Task: estimate the rev-vdW-DF2//r2SCAN+rVV10 result for the etch step (*O)2Si(OH)2 + SF4(g) → (*O)2SiF(OH) + SF3(OH)(g) (SF4 replacing OH) on SiO2(0001) (α-quartz) with a surface hydroxyl density of 9.7 nm⁻² in the form of geminal silanols (1.44 nm² cell) (remark: not checked against measurements).
Answer: initial-state adsorption energy E_ads (negative values indicate binding) -0.24 eV, net reaction energy including product desorption, relative to the separated reactants -0.27 eV, ΔE (separated reactants → separated products, best site) -0.36 eV, ΔE from separated reactants to adsorbed products, prior to desorption -0.17 eV and E_des(product) -0.10 eV

Q: What does rev-vdW-DF2//r2SCAN+rVV10 give for the etch step H2O2(g) → H2O (near the surface, with no covalent bond to it) + O (on the site's own Si and its neighbour Si), with the surface's Si-Si parted (the first reaction of H2O2 near the Si-H end group's bond of (*Si)2(*SiH)SiH) on Si(100)-(2×1), with one H on each dimer atom (1.18 nm² cell) (remark: not checked against measurements)?
A: The initial-state adsorption energy E_ads (negative values indicate binding) is -0.27 eV and the product energy with respect to the separated reactants is -5.10 eV.